r2SCAN meta-GGA run on AlGa₄Ag₃Ca₂ (space group P4̄m2, No. 115) finished: Al 3p electron count per atom (filled states) = 2.3, DOS-weighted average of E − E_F over occupied Al 3p states = -3.49 eV